{"compound": "bare Ru(0001) surface against a hydroxylated ZrO2(-111) surface of the monoclinic phase, with 4.5 bridging OH per nm²", "system": "initial uptake of tricarbonyl(trimethylenemethane)ruthenium after the inhibitor 3-hexyne (100 Pa; a layer with a one-molecule gap in each cell wherever it stays), precursor supplied at 10 Pa", "method": "transition-state theory on optB88-vdW//r²SCAN+rVV10 (no better than guessing on published processes)", "remark": "r2SCAN+rVV10 missed its lab check on sticking probabilities; first steps on ideal surfaces, not a film's selectivity; the limits are for a further step that takes 1 s or no time; this approach missed its lab check on selectivity; uptake on Ru(0001) is rough; uptake on ZrO2 is rough", "lower bound on the base-10 logarithm of the uptake rate on Ru(0001) relative to ZrO2 at 150 °C": -9.2, "lower bound on the base-10 logarithm of the uptake rate on Ru(0001) relative to ZrO2 at 250 °C": -7.5, "lower bound on the base-10 logarithm of the uptake rate on Ru(0001) relative to ZrO2 at 350 °C": -6.3, "log10(uptake rate on Ru(0001) / uptake rate on ZrO2) at 150 °C, upper limit": -5.2, "log10(uptake rate on Ru(0001) / uptake rate on ZrO2) at 250 °C, upper limit": -1.8, "log10(uptake rate on Ru(0001) / uptake rate on ZrO2) at 350 °C, upper limit": -1.3}